First-principles data

amorphous In-Ga-O with In:Ga = 1:2, O atom (bonded to 2 In and 1 Ga; to 1 In and 2 Ga without the defect; 2.31 Å from the defect) at interstitial H (charge -1; as a hydroxyl; nearest metals Ga at 2.5 Å, In at 2.6 Å, Ga at 2.6 Å, In at 2.8 Å and Ga at 2.9 Å) | r2SCAN (remark: such values missed their lab check; a learned potential made the glass; metals trap two of the electrons, and in HSE06 such forms are almost never as stable as charge +1; includes a lasting rearrangement of the glass) | ¹⁷O quadrupole coupling constant (C_Q) 6.58 MHz | quadrupole asymmetry parameter η 0.37
Ru(0001) with 1 ML of H in fcc sites, N atom (in NH2; bonded to 2 H, and to 2 Ru of the surface) of reacted NH (turned into NH2 (with H from the slab, on Ru)), adsorption density 0.99 nm⁻² | r2SCAN on r2SCAN+rVV10 geometries (remark: other products may be lower) | initial-state Bader charge of N (no core hole) -1.14 e | atoms-in-molecules (AIM) charge on N with the core vacancy present and its charge counted -1.20 e | adsorbate's uptake of Bader electrons in response to core ionisation (overstates the charge transfer) 0.64
Ir(111) surface reaction H* + AlCl* → HCl* + Al* | harmonic transition-state theory on optB88-vdW//rev-vdW-DF2 (remark: the same calculation in rev-vdW-DF2 missed its lab check on barriers; no saddle was found on the path) | log10 of the forward rate coefficient in s⁻¹ per surface site at 200 °C, for unit coverages of the reactants -9.5 | log10 of the forward rate coefficient in s⁻¹ per surface site at 300 °C, for unit coverages of the reactants -5.3 | log10 of the forward rate coefficient in s⁻¹ per surface site at 400 °C, for unit coverages of the reactants -2.3 | 300 °C reverse rate constant per site at unit coverages, log10(k/s⁻¹) 13.1
atomic Br adsorbed on hydroxylated anatase TiO2(001), with 4.7 terminal OH per nm², 0.78/nm² coverage | r2SCAN+rVV10 (remark: the real surface's reconstruction is left out) | surface preparation energy (distortion to the adsorption geometry) 0.12 eV | adsorbate-slab interaction energy, excluding deformation energies -0.69 eV | nonlocal dispersion component of E_ads -0.12 eV | ΔZPE of adsorption 0.01 eV
Cu2O(100) with a bridging OH density of 5.6 nm⁻², as a model of the native oxide on Cu, tetrakis(ethylmethylamido)hafnium adsorbed, 1.43 nm² of surface per supercell | r2SCAN+rVV10 (remark: not checked against measurements) | molecular E_ads, negative for exothermic adsorption -1.50 eV
titanium nitride (space group Fm-3m), freestanding 4.02 nm thick membrane with (100) surface orientation, made, thickness 19 ML, temperature 300 K, current direction [001] | r2SCAN (remark: not checked against measurements) | G_ball/W 57.4 G₀/nm | ballistic electrical conductance divided by cross-section area 1.11 ×10¹⁵ S/m² | ratio of ballistic conductance per cross-sectional area to that of the bulk 0.982 | (σ/τ)/(σ/τ)_bulk at equal constant τ 0.920
TiN(111)/a-HfO2/TiN(111) stack with 5.2 extra O atoms per nm², Ti atom (bonded to 3 N at 2.04 to 2.06 Å and 3 O at 2.13 to 2.34 Å; in the electrode's outer plane) in a stack | r2SCAN ΔSCF (remark: atoms' shifts narrowly missed their lab check; one small model of the interface; the stack has a lower, rebuilt form) | E_B(Ti 2p3/2) relative to E_F, calibrated to one measured peak 455.05 eV | XPS binding-energy shift of Ti 2p referenced to the average line in the electrode's interior -0.15 eV
RhCp(CO)2 adsorbed on Rh(111) precovered with 1.9 (Cp) per nm², slab area 1.57 × 10⁻¹⁴ cm² per cell | rev-vdW-DF2 (remark: this method missed its lab check on clean surfaces; it may split as it lands) | adsorption energy relative to that on the clean surface (positive = destabilized) 0.01 eV
SiOCH model surface of methylated a-SiO2 (2.8 Si-CH3/nm², 1.4 OH/nm²), reaction O-H* + Ru(tmm)(CO)3 → O-Ru(CO)3(tmm·H)* (Ru(tmm)(CO)3 = tricarbonyl(trimethylenemethane)ruthenium) at a full inhibitor layer of tris(dimethylamino)(methyl)silane (bound by SiMe(NMe2)3 + H* → SiC5H15N2* + C2H7N; 0.7 per nm²), 1.45 nm² of surface per supercell | rev-vdW-DF2//r2SCAN+rVV10 (remark: not checked against measurements; one patch of a glass that a learned potential made; the slab may have a lower form) | E_TS − E(separated reactants) 1.31 eV | surface reaction barrier starting from the adsorbed state 1.81 eV | TS energy on the inhibited surface relative to that on the uninhibited surface, each at its best site 0.85 eV | adsorbed-product state energy with respect to the isolated reactants 0.45 eV
Si(100)-(2×1) with one H on each dimer atom and adsorbed NH3, molecular adsorption, coverage 0.85 nm⁻² | r2SCAN+rVV10 | surface preparation energy (distortion to the adsorption geometry) 0.01 eV | ΔE_def of the adsorbate 0.00 eV | adsorbate-slab interaction energy, excluding deformation energies -0.27 eV | nonlocal dispersion component of E_ads -0.12 eV | ΔZPE of adsorption 0.05 eV | highest harmonic vibrational frequency of the adsorbate 3586 cm⁻¹
zinc oxide (space group P63mc), wurtzite-type, sheared along [1-100] on (0001) with the remaining stresses relaxed to zero | PBEsol (remark: the same calculation in r2SCAN missed its lab check) | ideal shear strength (first maximum of the true stress) 7.98 GPa
gas-phase reaction V(OiPr)4 → V(OH)(OiPr)3 + propene | PBE0-D3(BJ) (remark: not checked against measurements) | one-step activation enthalpy at 298 K 243.2 kJ/mol | single-step entropy of the transition state relative to the reactants at 298 K and 1 bar 11 J/(mol K)
uncovered (0001) face of cobalt, band of the Co-S stretch of S bonded to C and three Co (mixed with the motion of the slab's own bonds; one mode per cell) at the reacting site after the step EtSH → SEt* + H* (EtSH dissociates at a bond to H), computational cell 0.8 nm² in area | PBEsol (remark: the product may have lower forms) | mean bond distance of the stretching bonds 2.125 Å
ferroelectric orthorhombic hafnium oxide, Si–Si complex (SiHf–SiHf), most stable configuration of each charge state | DD-r2SCAN (remark: not checked against measurements) | lowest principal value of the force dipole tensor at defect charge q = -2, Fermi level at the top of the valence band (positive when it dilates the crystal) 11.5 eV | middle eigenvalue of the elastic dipole tensor, charge state -2, E_F at the valence band maximum (positive for lattice expansion) 15.6 eV | maximum principal elastic dipole, charge -2, E_F − E_VBM = 0 (positive for expansion) 16.9 eV
initially bare Mo(100), after adsorbing 1.3 Cl per nm², 0.79 nm² cell | r2SCAN+rVV10 (remark: a rebuilt layer, which a real surface needn't reach; r2SCAN+rVV10's magnetism here may be an artefact; this method missed its lab check on level shifts) | WF 4.35 eV | work-function difference, modified minus unmodified surface 0.20 eV
amorphous Si3N4, surface groups: 4.3 NH2/nm² + 4.3 NH/nm², reaction CH3O3S* + H* → MeSO3H at a full inhibitor layer of methanesulfonic acid (bound by MeSO3H + NH2* → CH3SO3* + NH3; 3.4 per nm²), 1.16 nm² of surface per supercell | optB88-vdW//r2SCAN+rVV10 (remark: r2SCAN+rVV10 missed its lab check on layers' densities and losses; a lower path may exist; its edge-sharing tetrahedra may be unusually reactive; one patch of a glass that a learned potential made; the slab has a lower form) | activation energy (E_act) 3.03 eV
TiCl4 adsorbate on the Si termination of TiSi2(111) (C54 structure) with an existing chlorine adlayer of 10.3 atoms nm⁻², slab area 1.36 × 10⁻¹⁴ cm² per cell | optB88-vdW//rev-vdW-DF2 (remark: the same calculation in rev-vdW-DF2 missed its lab check on clean surfaces; the surface itself rearranges; the layer rearranges into a lower form than its reference; it may split as it lands; may include a further rebuilding of the surface) | binding energy to the surface (negative if bound) -0.62 eV
OH adsorbate on the Co/Si-terminated CoSi(100) facet | rev-vdW-DF2 | nearest-neighbour O_ads–Si_surf distance 1.74 Å | nearest-neighbour O_ads–Co_surf distance 2.16 Å | intra-adsorbate O–H bond length 0.98 Å
interstitial H near the interface of amorphous Al2O3 on amorphous In3GaZn2O8, 3.2 Å into the amorphous Al2O3 from interface 1, bonded to 1 O at charge +1, bonded to 3 Al at charge -1 | HSE06 (remark: one site in one model; shallow levels aren't counted) | thermodynamically stable charge state for all Fermi levels in the gap of amorphous In3GaZn2O8 1 e
IGZO (space group P2/m), N at an interstitial site (N_{i}), Ga and Zn ordered in rows, charge +2, spin 1/2, about Cs symmetry, nucleus: O with 1 N at 1.33 Å, 1 Ga at 2.09 Å and 2 In at 2.37 to 2.39 Å, 1.33 Å from the atom with the most spin | PBEsol on HSE06 geometries | ¹⁷O hyperfine coupling (A_xx + A_yy + A_zz)/3 -8.43 MHz | axial component of the ¹⁷O hyperfine tensor, (A∥ − A_iso)/2 -30.6 MHz | ¹⁷O quadrupolar coupling constant C_Q -10.1 MHz | site spin magnetisation (Voronoi-cell integration) 0.174 electrons
amorphous 10:1:1 indium-gallium-zinc oxide, O atom (bonded to 4 In; to 3 In without the defect; 3.29 Å from the defect) at an O vacancy (charge +2; the missing O was bonded to 4 In; nearest metals In at 2.1 Å, In at 2.3 Å, In at 2.7 Å, In at 2.9 Å and In at 3.2 Å) | r2SCAN (remark: such values missed their lab check; a learned potential made the glass) | ¹⁷O quadrupole coupling constant (C_Q) -3.86 MHz | quadrupole asymmetry parameter η 0.65
Sc-doped wurtzite AlN with Sc on 4.17% of cation sites, fully relaxed, single Al46Sc2N48 SQS, single domain | LDA | piezoelectric stress constant e33 1.75 C/m² | piezoelectric stress constant e31 -0.68 C/m² | piezoelectric stress constant e15 -0.36 C/m² | piezoelectric modulus e31,f of a laterally clamped film -1.28 C/m²
Al-for-Hf substitution at the (100)-plane 180° ferroelectric domain wall in o-phase (Pca2_1) HfO2, defect of charge -1 at (0.5, 0, 0.5) in paraelectric parent coordinates, one per 51 Å² of wall, tetragonal pattern unreversed, polar layers unshifted, oxygen staying within its cation tetrahedron as the wall advances | r2SCAN on r2SCAN+rVV10 geometries (remark: not checked against measurements; the wall slides freely from some places; the fixed cell favours places midway through a step; depends on the cell's width; uncorrected for its images' field, which can attract the wall) | overall energy barrier for the domain wall to pass the defect, easier direction 0.812 eV | maximum cumulative energy rise as the domain wall passes the defect, harder direction 0.816 eV
H interstitial at SiO2/4H-SiC interfaces on the two polar faces, 0.6 Å into the amorphous SiO2 from interface 1, the Si face, (0001), of 4H-SiC against SiO2, bonded to 1 Si at charge +1, bonded to 1 Si at charge -1 | HSE06 (remark: one site in one model) | integrated spin density in charge state 0 1 μB | closest-neighbor bond length of the H atom, to Si, charge state 0 1.484 Å | partial charge of the hydrogen atom from intrinsic atomic orbitals, charge state 0 -0.12 e | highest Hirshfeld atomic spin density, on C, q = 0 0.65 μB
gas-phase reaction GeCl → Ge + Cl | a collision-limit estimate on PBE0-D3(BJ) (remark: not checked against measurements) | common logarithm of an upper bound on the high-pressure-limit rate constant in s⁻¹ at 200 °C -28.9 | common logarithm of an upper bound on the high-pressure-limit rate constant in s⁻¹ at 300 °C -21.3 | common logarithm of an upper bound on the high-pressure-limit rate constant in s⁻¹ at 400 °C -15.9
gas-phase EI fragmentation pathway MoOCl(NH2) + e⁻ → [MoOCl]⁺ + NH2 + 2e⁻ | PBE0-D3(BJ)//ωB97X-D3(BJ) (remark: not checked against measurements; a ground state's spin is unsure) | minimum energy thermochemically required for the reaction at 0 K 11.98 eV
zinc-blende gallium arsenide (space group F-43m), Li at an interstitial site (Li_{i}), +1 charge state, 1 × 10²⁰ defects per cm³, excluding phonon scattering by free carriers | r2SCAN + T-matrix and Boltzmann transport (remark: this method missed its lab check on dopants that give free carriers; the defect's scattering is probably a little low) | κ_lat at room temperature with boundary scattering (L = 20 nm) 6.17 W/m·K | κ_lat at room temperature with boundary scattering (L = 100 nm) 13.4 W/m·K | κ_lat at room temperature with boundary scattering (L = 1000 nm) 25.4 W/m·K
wurtzite AlN with Ca on 8.33% of the cation sites and Si on 8.33% of the cation sites, (0001) film at +1% biaxial strain, one quasi-random Al40Ca4Si4N48 cell | PBEsol (remark: not checked against measurements) | static relative permittivity ε_r normal to c at constant strain 9.13 | static dielectric tensor component ε_33 at fixed strain 10.85
single Ca atom on free-standing monolayer 1H-WSe2 with a single W vacancy, adsorbed from below | r2SCAN+rVV10 | Bader partial charge of calcium 1.46 e | Hirshfeld magnetic moment of Ca 0.00 μB | total magnetisation 0 μB | shortest Ca-Se distance 2.66 Å
O vacancy near the interface of a-Al2O3 on In2O3(001) in the bixbyite (Ia-3) structure, 2.4 Å into the bixbyite In2O3 from interface 1, total charge +1, reaction: H in the O vacancy → the vacancy + H on a nearby anion | HISS (remark: one path at one site in one model; the products have a lower arrangement; not checked against measurements) | activation energy of the reverse reaction 0.91 eV | reaction energy, ΔE 1.09 eV
one N atom replacing one O atom in amorphous In-Ga-Zn oxide (In:Ga:Zn atomic ratio 1:1:4), original site bonds O–Ga 1.83 Å, O–Zn 1.98 Å, O–In 2.05 Å, E_F = E_CBM, chemical potentials from ½N2 and ½O2 | HISS (remark: a learned potential made the glass; not checked against measurements, and a related check on crystals missed; one site in one model) | defect formation energy, q = +1 5.97 eV | defect formation energy, q = -1 4.25 eV
hydrogen-free a-SiOC containing 9 at.% carbon (Si42C10O64 cell), one Kr atom, at one cell's lowest site, centred 3.46 Å from the nearest atom of the undisturbed glass, closest contacts Kr to O 3.47 Å and Kr to O 3.61 Å, at rest | r2SCAN+rVV10 (remark: the glass is a bond-switching model) | atoms-in-molecules (AIM) charge on krypton 0.01 e | Δr_max of the host atoms 0.02 Å | strain energy E_strain of the host glass 0.00 eV